| Compound | System | Method | Remark | Result |
|---|---|---|---|---|
| low-cristobalite SiO2(101) carrying 4.9 single (Q³) SiOH groups per 100 Å² | reaction O-H* + LaCp3 → O-La(C5H5)2* + CpH (first ligand exchange), 1.63 nm² cell | HSE06-D3(BJ)//r2SCAN+rVV10 with a ωB97M-V cluster correction | r2SCAN+rVV10 missed its lab check on barriers; the path ends above the lowest product, and the step's own rise may be far lower | overall barrier for reaction and desorption, taken as the largest uphill energy difference from any earlier to any later state 1.34 eV |
| fluorinated m-HfO2(-111) with 18.3 F/nm² | ligand transfer F* + SiFCl3 → Cl* + SiF2Cl2, which hands Cl to a top Hf atom (originally bonded to 5 F and 3 O), 1.31 nm² cell | HSE06-D3(BJ)//r2SCAN+rVV10 | r2SCAN+rVV10 missed its lab check on barriers; other bonds change too; the barrier may be largely the molecule's release from another site; the product has a lower form; the starting site has a lower form; the surface is metastable, as it has a lower form | effective barrier including desorption, defined as the largest rise from any state to a later state 1.29 eV |
| diffusion of P toward the bulk at the Si/Ti-terminated Ti5Si3(0001) surface | 2.1 P atoms/nm², from its most stable site on the surface to that up to 2.15 Å deep | BEEF-vdW on rescaled rev-vdW-DF2 geometries | not checked against measurements | ZPE-uncorrected overall barrier 2.32 eV |
| inward diffusion of H at the Rh(100) surface | the most weakly bound atom of an adsorbed layer of 10.4 H atoms/nm² (6 per cell), with the others left on the surface, from its most stable site up to 2.15 Å deep to that 2.15 to 4.3 Å deep | r2SCAN+rVV10 on rescaled rev-vdW-DF2 geometries | not checked against measurements; the saddle leads to a state with another adatom moved | ZPE-uncorrected overall barrier 0.34 eV |
| F-terminated wurtzite ZnO(10-10) with 11.9 F/nm² | ligand transfer F* + B(NMe2)3 → NMe2* + BF(NMe2)2, which hands NMe2 to a top Zn atom (originally bonded to 4 F and 1 O), 1.34 nm² cell | rev-vdW-DF2//r2SCAN+rVV10 | r2SCAN+rVV10 missed its lab check on barriers; other bonds change too; the path was followed in a higher electronic state; the product has a lower form; the surface is metastable, as it has a lower form | effective barrier including desorption, defined as the largest rise from any state to a later state 1.13 eV |
| (2×1) Si(100) with one hydrogen atom chemisorbed on each atom of the surface dimers | etch step (*Si)2(*SiH)SiH + OH(g) → (*Si)2(*SiH)Si• + H2O(g) (OH• taking H), 1.18 nm² cell | HSE06-D3(BJ)//r2SCAN+rVV10 with a ωB97M-V cluster correction | r2SCAN+rVV10 missed its lab check on barriers; no saddle was found; semilocal DFT tends to lower or remove radicals' barriers | overall reaction barrier, taken as the greatest climb from any state to a later one on the energy profile including desorption 0.21 eV |
| outward diffusion of B at the Si/Ti-terminated C54-TiSi2(131) surface | axes a < b < c, 1.4 B atoms/nm², from its most stable site up to 2.15 Å deep to that on the surface | RPBE on rescaled rev-vdW-DF2 geometries | not checked against measurements; the saddle leads to a state with a displaced host atom | ZPE-uncorrected overall barrier 0.73 eV |
| outward diffusion of O at the Si/Ti-terminated TiSi(210) surface | axes b < c < a, the most weakly bound atom of an adsorbed layer of 5.1 O atoms/nm² (5 per cell), with the others left on the surface, from its most stable site up to 2.15 Å deep to that on the surface | rev-vdW-DF2 | not checked against measurements; the saddle leads to a state with a displaced host atom | ZPE-uncorrected overall barrier 0.52 eV; shift in activation energy due to zero-point vibrations -0.02 eV; attempt frequency ν0 (T = 300 °C) 7.2e+12 s⁻¹ |
| near-surface outward diffusion of atomic C in the Al-terminated Al3Ti(110) slab | 1.4 C atoms/nm², from its most stable site up to 2.15 Å deep to that on the surface | RPBE on rescaled rev-vdW-DF2 geometries | not checked against measurements | ZPE-uncorrected overall barrier 1.49 eV |
| hydroxylated monoclinic ZrO2(-111) with 2.3 terminal OH, 2.3 bridging OH and 2.3 H2O per nm² | reaction O-H* + Ti(OiPr)4 → O-Ti(OiPr)3* + iPrOH (first ligand exchange), 1.33 nm² cell | r2SCAN+rVV10 | this method missed its lab check on barriers; the path ends above the lowest product, and the step's own rise may be far lower | energetic span of the reaction path, desorption included (largest rise from any state to a later one) 1.68 eV |
| α-Al2O3(1-102) hydroxylated to 4.1 terminal OH and 4.1 bridging OH per nm² | etch step *Al + *OH + HI(g) → *Al-I + H2O(g) (HI turning OH into H2O), 1.22 nm² cell | rev-vdW-DF2//r2SCAN+rVV10 | not checked against measurements; a better way to the gas may need less; no saddle was found | overall reaction barrier, taken as the greatest climb from any state to a later one on the energy profile including desorption 1.33 eV |
| fluorinated bixbyite Y2O3(111) at 9.3 F/nm² | etch step *YF3 + *O + HF(g) + H2O(g) → *YF3-F + *O-H + H2O(g) (HF splitting its H-F bond over YF3 and O, with H2O as the proton's relay), 1.94 nm² cell | RPBE//r2SCAN+rVV10 | not checked against measurements; a better way to the gas may need less; the surface has many forms, and lower ones may exist | overall reaction barrier, taken as the greatest climb from any state to a later one on the energy profile including desorption 1.26 eV |
| outward diffusion of O at the Al/Rh-terminated RhAl(110) surface | 1.3 O atoms/nm², from its most stable site up to 2.15 Å deep to that on the surface | r2SCAN+rVV10 on rescaled rev-vdW-DF2 geometries | not checked against measurements | ZPE-uncorrected overall barrier 0.13 eV |
| diffusion of subsurface B toward the W(100) surface | 1.2 B atoms/nm², from its most stable site up to 2.15 Å deep to that on the surface | RPBE on rescaled rev-vdW-DF2 geometries | not checked against measurements; a host atom moved far off its site; the saddle leads to a state with a displaced host atom | ZPE-uncorrected overall barrier 0.72 eV |
| diffusion of subsurface F toward the Cu(100) surface | the most weakly bound atom of an adsorbed layer of 5.1 F atoms/nm² (3 per cell), with the others left on the surface, from its most stable site 2.15 to 4.3 Å deep to that on the surface | r2SCAN+rVV10 on rescaled rev-vdW-DF2 geometries | not checked against measurements; metastable, as a structure with another adatom moved lies lower; a lower route may have been missed; a lower minimum on the inner side makes the barrier from there higher; the saddle leads to a state with another adatom moved | ZPE-uncorrected overall barrier 0.23 eV |
| TiN(111) with a full monolayer of NH in the next-layer N positions | reaction N-H* + Ta(NMe2)5 → N-Ta(NMe2)4* + HNMe2 (first ligand exchange), 0.93 nm² cell | rev-vdW-DF2//r2SCAN+rVV10 | r2SCAN+rVV10 missed its lab check on barriers; crowded by its periodic images; includes a rearrangement after desorption; the path was followed in a higher electronic state | energetic span of the reaction path, desorption included (largest rise from any state to a later one) 2.02 eV |